Computed values

With DFT (PBE), we obtain for CoNiSe₂ in P3̄m1, trigonal a volume per atom of 15.3 Å3/atom.
Calculations on Pb₂CaI₆ in P3m1, trigonal with PBEsol+D3 yield a mh* (harmonic average over directions) of 0.555 m_0.
With PBE+U, we obtain for Mn₂Al₄O₉ in Pbam, orthorhombic a calculated Eg sampled on the k-grid (possibly larger than the full-zone gap, set to 0 when less than 0.1 eV) of 0.36 eV.
Calculations on Li2PbO2 in C2/c with revPBE (remark: doubtful) yield a mh* (harmonic average over directions) of 1.605 m_0.
Calculations on Sn₂Si₂CGe₃ in R3m, rhombohedral with DFT (PBEsol) yield a volume per atom of 21.8 Å3/atom.
Calculations on GeSi₅N₈ in R3̄m, rhombohedral with DFT (PBE) yield a C33 of 684.4 GPa and a C44 of 206.2 GPa.
With DFT (PBE), we obtain for PtTiN₂ in R3̄m, rhombohedral (remark: without LO-TO splitting) a highest optical phonon frequency at Γ of 494 cm^-1.
Calculations on Ni5Au3 in I4/mmm with EAM (force field) yield a Hill shear modulus of 37.66 GPa, a Young's modulus E in the Hill approximation of 103.3 GPa, a C11 of 185.6 GPa, a C12 of 90.84 GPa, a C13 of 125.7 GPa and a C33 of 152.0 GPa.
With PBE0@PBE, we obtain for LaYO3 in P-3m1 (+3% biaxial strain in the (0001) plane) a calculated lowest direct bandgap of 6.337 eV.
Calculations on MgHgZn₂ in Fm3̄m, cubic (constrained to the MgAuZn₂ lattice) with DFT (PBEsol) (remark: without LO-TO splitting) yield a highest optical phonon frequency at Γ of 252 cm^-1.
Calculations on Ba₂TiZrO₆ in P4/mmm, tetragonal with DFT (PBE) yield a formation enthalpy of -3.18 eV per atom.
With PBE+D3(BJ), we obtain for SrGeCO in P3m1, trigonal a volume per atom of 16.1 Å3/atom.
Calculations on RbCa₂AsSe in I4̄m2, tetragonal with DFT (PBE) yield a lowest zone-centre optic mode frequency (negative when imaginary) of 36.01 cm^-1.
With DFT (PBEsol), we obtain for In₄NP₂As in Amm2, orthorhombic (pressure: 8 GPa) a density of states N(E) averaged over approximately EF ± 0.2 eV of 0.110 states/eV per atom.
Calculations on ZrVSiGe in Pm, monoclinic with PET-MAD-S 1.6 (machine-learned potential) yield a formation enthalpy of -0.51 eV per atom.
With rev-vdW-DF2, we obtain for InCl in I4/mmm, tetragonal (constrained to the HgCl lattice) (remark: doubtful: the gap is so narrow that the bands may be crossed or inverted) a calculated lowest direct bandgap of 0.038 eV.
Calculations on LuAlO₃ in P6₃/mmc, hexagonal with MACE-MPA-0 (machine-learned potential) yield an energy relative to the R3̄c phase of -13.48 meV atom⁻¹.
Calculations on CsNSe in Amm2, orthorhombic with DFT-LDA yield a formation enthalpy of 0.14 eV per atom.
Measurements on Ni3Al (Cu3Au type, Pm-3m) find a band gap of 0 eV (a metal, no gap). Calculations on D019 Ni₃Al with revPBE yield a calculated band-gap energy of 0.00 eV.
Calculations on BaSrHfTiO₆ in F4̄3m, cubic with DFT (PBEsol) yield a length of lattice vector a of 8.079 Å, a ρ of 6.894 g/cm³, a mean nearest-neighbour distance of 2.155 Å, a min. Hf–1NN distance of 2.073 Å and a longest Hf–neighbour distance in the first coordination sphere of 2.073 Å.
Calculations on TiSi3O8 in C2/m (+2.25% biaxial strain in the (010) plane) with rigid-ion Morse (force field) yield an energy relative to the unstrained structure of 9.975 meV atom⁻¹ and an average in-plane normal stress (+ tensile, − compressive) of 7.581 GPa.
Calculations on SmB5P in P4mm (+2.4% uniaxial strain along [001]) with DFT (PBE) yield a magnetic moment of 0.83 μB per atom.
With DFT (PBE), we obtain for K₂SnBrClI₄ in I4mm, tetragonal a calculated band-gap energy of 0.41 eV.
Calculations on NaAu₂ in Fd3̄m, cubic (pressure: 2.5 GPa) with DFT (PBE) yield an isotropic Poisson ratio (VRH) of 0.342, a longitudinal sound speed in the polycrystalline material of 3.334 km s⁻¹, a S-wave velocity of the polycrystalline material of 1.634 km s⁻¹ and an elastic Debye temperature θD of 200.7 K.